InGaO3 [R-3] was studied in WC, where its theoretical largest E$_{g}$ near the Fermi energy equals 1.663 eV and its theoretical HOMO-LUMO energy gap ΔE$_{HL}$ equals 1.663 eV. Measurements on InGaO3 (β-Ga2O3 type, C2/m) find a band gap of 3.3 eV (approximate).
Within HSE, MgCd$_{2}$ZnS$_{2}$O$_{2}$ [Amm2, no. 38] is found to have a theoretical largest E$_{g}$ near the Fermi energy of 2.282 eV and a theoretical HOMO-LUMO energy gap ΔE$_{HL}$ of 2.282 eV.